At the r²SCAN level, Ti₃Ir₂Sn₃ (P6̄2m) shows a density of states within about 0.4 eV of the Fermi level of 0.689 states/eV per atom.